MGGAC gives trigonal CsLiZnF<sub>6</sub> (P312) (applied [11-20]–[1-100] shear of +1.5%) a D(E) averaged from about 0.2 eV below to about 0.2 eV above E<sub>F</sub> of 1.125 states/eV per atom. GGA-PBEsol predicts that rhombohedral CaAu<sub>2</sub>Si (R-3m) has a D(E) averaged from about 0.2 eV below to about 0.2 eV above E<sub>F</sub> of 0.396 states/eV per atom, a ⟨v<sub>F</sub>⟩ of 8.035 10⁵ m/s, a modulus of rigidity (Hill average) of 29.10 GPa, a Hill Young's modulus E<sub>H</sub> of 77.13 GPa, an elastic tensor component C<sub>11</sub> of 145.0 GPa and an elastic tensor component C<sub>12</sub> of 60.23 GPa. r²SCAN gives tetragonal TaMoVCrC<sub>2</sub> (P4mm) (uniaxial strain ε = -2% along [110]) a D(E) averaged from about 0.2 eV below to about 0.2 eV above E<sub>F</sub> of 0.510 states/eV per atom, a strain energy per atom of 8.729 meV per atom and a stress along the uniaxial loading direction (positive for tension) of -12.14 GPa. r2SCAN+D3(BJ)-ATM gives orthorhombic ZrIrCu (Cmcm) a D(E) averaged from about 0.2 eV below to about 0.2 eV above E<sub>F</sub> of 0.552 states/eV per atom. vdW-DF-cx gives Y2AgSn (Fm-3m) a D(E) averaged from about 0.2 eV below to about 0.2 eV above E<sub>F</sub> of 0.933 states/eV per atom, a ⟨v<sub>F</sub>⟩ of 2.363 10⁵ m/s, a modulus of rigidity (Hill average) of 27.94 GPa, a Hill Young's modulus E<sub>H</sub> of 74.52 GPa, an elastic tensor component C<sub>11</sub> of 94.41 GPa and an elastic tensor component C<sub>12</sub> of 64.69 GPa. rSCAN predicts that cubic CrCo<sub>2</sub>Al (Fm-3m) has a D(E) averaged from about 0.2 eV below to about 0.2 eV above E<sub>F</sub> of 0.652 states/eV per atom, a ⟨v<sub>F</sub>⟩ of 1.980 10⁵ m/s, a spin polarization ratio near the Fermi energy of 90.14 % and a highest spin moment of any atom of 1.659 μB. LDA (VWN) predicts that hexagonal YZr<sub>3</sub> (P-6m2) has a D(E) averaged from about 0.2 eV below to about 0.2 eV above E<sub>F</sub> of 1.143 states/eV per atom and a ⟨v<sub>F</sub>⟩ of 2.310 10⁵ m/s. LDA predicts that tetragonal TiAu<sub>2</sub> (I4/mmm) has a D(E) averaged from about 0.2 eV below to about 0.2 eV above E<sub>F</sub> of 0.745 states/eV per atom, a ⟨v<sub>F</sub>⟩ of 1.785 10⁵ m/s, a spin polarization ratio near the Fermi energy of 17.42 % and a highest spin moment of any atom of 0.209 μB. GGA-PBEsol predicts that monoclinic PtAu<sub>2</sub> (C2/m) (uniaxial strain ε = -2.4% along [100]) has a D(E) averaged from about 0.2 eV below to about 0.2 eV above E<sub>F</sub> of 0.569 states/eV per atom and a stress along the uniaxial loading direction (positive for tension) of -0.925 GPa. r²SCAN gives trigonal InGa<sub>2</sub>N<sub>2</sub>As (P3m1) a D(E) averaged from about 0.2 eV below to about 0.2 eV above E<sub>F</sub> of 0.080 states/eV per atom. GGA-PBEsol predicts that tetragonal Nb<sub>3</sub>Au<sub>2</sub> (I4/mmm) (+2.4% biaxial strain parallel to (001)) has a D(E) averaged from about 0.2 eV below to about 0.2 eV above E<sub>F</sub> of 0.656 states/eV per atom, a strain energy per atom of 17.86 meV per atom and a mean in-plane stress (negative in compression) of 6.736 GPa. SCAN+rVV10 gives SrMn2Sn2 (I4/mmm) a D(E) averaged from about 0.2 eV below to about 0.2 eV above E<sub>F</sub> of 0.287 states/eV per atom and a highest spin moment of any atom of 3.998 μB. optB86b-vdW+SOC gives cubic MoZn<sub>4</sub> (Im-3m) a D(E) averaged from about 0.2 eV below to about 0.2 eV above E<sub>F</sub> of 0.681 states/eV per atom, a highest spin moment of any atom of 1.225 μB and a maximum absolute local orbital moment of 0.011 μB. LDA gives hexagonal BaLiSi (P6<sub>3</sub>/mmc) a D(E) averaged from about 0.2 eV below to about 0.2 eV above E<sub>F</sub> of 1.515 states/eV per atom. GGA-PBEsol predicts that tetragonal BaAl<sub>2</sub>Si<sub>2</sub> (I4/mmm) has a D(E) averaged from about 0.2 eV below to about 0.2 eV above E<sub>F</sub> of 0.236 states/eV per atom, a polarization-averaged intraband plasma energy of 4.320 eV, an ab-plane unscreened plasma frequency of 4.234 eV, a c-axis unscreened plasma energy of 4.487 eV, a direction-averaged resistivity scaling figure of merit (ρ<sub>0λ</sub>) of 21.95 10⁻¹⁶ Ω m² and a resistivity–mean free path product in the basal plane of 23.30 10⁻¹⁶ Ω m². GGA-PBEsol predicts that CaRh2GeP (I4mm) (on the lattice of BaRh2GeP) has a D(E) averaged from about 0.2 eV below to about 0.2 eV above E<sub>F</sub> of 0.348 states/eV per atom, a polarization-averaged intraband plasma energy of 3.353 eV, an ab-plane unscreened plasma frequency of 3.535 eV, a c-axis unscreened plasma energy of 2.954 eV, a direction-averaged resistivity scaling figure of merit (ρ<sub>0λ</sub>) of 22.82 10⁻¹⁶ Ω m² and a resistivity–mean free path product in the basal plane of 21.25 10⁻¹⁶ Ω m².